Simulation summary

orthorhombic Bi2 Ni4 S1 [Cmcm, orthorhombic] | r2SCAN+rVV10 | density 9.15 g cm⁻³ | formation energy with respect to competing phases 117 meV/atom | cohesive energy Ec 4.03 eV/atom | N(EF) 0.61 per eV per atom
orthorhombic Al1 Ge2 Mo1 N5 [Cmc2_1, orthorhombic] | r²SCAN | cohesive energy Ec 5.14 eV/atom
monoclinic Al1 Dy2 Fr1 O5 [P2_1/c, monoclinic] | r²SCAN (remark: 4f levels left out) | theoretical E_gap 3.08 eV
CrAu7Bi [C2/m] | r²SCAN | maximum local magnetic moment 3.78 μB | saturation magnetization 0.00 T | absolute value of the spin polarization at EF 0.00 % | lowest energy among non-FM spin configurations, referenced to FM -90 meV per magnetic atom
orthorhombic Be1 Te1 Zr1 [Cmcm, orthorhombic] | r²SCAN | formation energy from the elements -0.75 eV/atom
orthorhombic Bi2 O7 Tc2 [Ima2, orthorhombic] | r²SCAN | formation energy from the elements -1.50 eV/atom
Li2YSc6ZrV2N11 [Pm] | r²SCAN | total magnetic moment per atom 0.06 μ_B/atom
monoclinic Ge2 O6 Ta1 [P2_1/c, monoclinic] | r²SCAN | theoretical direct band gap 2.53 eV
rhombohedral Au4 Ba1 Bi1 Cs3 Sr1 [R3m, rhombohedral] | r2SCAN+rVV10 | atomic volume 34.6 A^3/atom
Sr2Ru3O9 [I23] | r²SCAN | total magnetic moment per atom 0.00 μ_B/atom
BaWCu2 [P-3] | r²SCAN | atomic volume 24.4 A^3/atom
triclinic Mg1 Ru1 [P1, triclinic] | r²SCAN (remark: the magnetic order is undecided) | total magnetic moment per atom 0.00 μ_B/atom